First-principles data

Compound, Symmetry, Case, Functional, Calculated band gap [eV]
InSn4Sb, R3m, no spin, r²SCAN, 0.00
Bi7 Cs3 O9 Te3, P63cm, -, DD-RSH-CAM with r²SCAN's spin-orbit coupling, 2.68